| crystal | symmetry | case | theory | remark | surface energy per unit area [J m⁻²] |
|---|---|---|---|---|---|
| hexagonal KPbP | P63mc | (11-20) facet, film 6.2 angstroms in thickness | SevenNet-l3i5 (machine-learned potential) | - | 0.3 |
| double perovskite La2FeCoO6 | R-3 | (11-20) facet, film 8.2 angstroms in thickness | PET-OMat-S+D3(BJ) (machine-learned potential) | - | 1.3 |
| K5AuCl4 | C2/m | (010) surface, 8.9 Å film | optPBE-vdW | doubtful: it includes the strain energy of another functional's geometry | 0.3 |
| monoclinic Ru2CuAl6 | C2/m | (100) facet, film 16.7 angstroms in thickness | r2SCAN meta-GGA | - | 1.7 |